O on Ir(111) under -2% strain was studied in BEEF-vdW (VASP), where its ΔE_ads(O, θ = 1/4 ML) equals -1.38 eV, its energy of adsorption of additional oxygen from 1/4 up to 1/2 monolayer coverage equals -1.02 eV, its differential O adsorption energy from 1/2 to 1 ML equals 0.0446 eV, its change in surface work function upon adsorption of 1/4 ML equals 0.56 eV and its out-of-plane O vibration frequency at 1/4 monolayer equals 487 1/cm.
Within LDA (VASP, on a learned potential's structure), an intergranular boundary parallel to (11-24) in Ru is found to have a grain boundary energy (GBE) of 2.21 J/m2.
germanium diffusion via the Si¹⁺-O-Si⁴⁺ pathway in Si(110)/SiO₂ interface model A (across path 28, ∠Si-O-Si = 150°) was studied in PET-MAD (a learned potential), where its ΔE_f referenced to the same atom in the Si crystal equals 2.24 eV and its energy difference for the hop (final minus initial) equals 1.08 eV.
Within PET-MAD (a learned potential), a 2-fold supercell of the Σ11(113) iridium boundary with S solute occupying the compressed lattice site is found to have a segregation energy per defect of -0.353 eV, a grain boundary energy (GBE) of 0.221 J/m2 and an excess free volume of 0.787 Å.
Within r2SCAN, a Σ17(530) grain boundary in W with S in hole 1 and Cl for its tight atom is found to have a segregation energy per defect of -3.14 eV, a grain boundary energy (GBE) of -0.66 J/m2 and an excess free volume of 1.41 Å.
Within PET-OMATPES (a learned potential), a Σ5(210) grain boundary in cobalt with fluorine segregated to interstitial site 1 is found to have a segregation energy per defect of -1.67 eV, a grain boundary energy (GBE) of -0.442 J/m2 and an excess free volume of 0.932 Å.
Within r²SCAN (VASP, relaxed, force limit: 0.01, spin orbit: False), substitutional Sn on Si site 4 (1 Ti and 4 Si neighbors) in layer 2 of the a-Ti₀.₅₀Si₀.₅₀/Si interface (sample 15) is found to have an E_seg relative to the bulk of -0.219 eV, a Φ_Bn shift of -0.0346 eV and a V_doped − V_undoped of 9.10 Å3.
Within a tunnelling model on HSE06 + SOC, substitutional S on Ge site 3 (4 Ti and 3 Si neighbors) in the amorphous Ti₀.₅₀(Si,Ge)0.50 contact film on Si₀.₅Ge₀.₅ (wide sample 3) is found to have a base-10 logarithm of the contact resistivity in Ω·cm² of -8.85.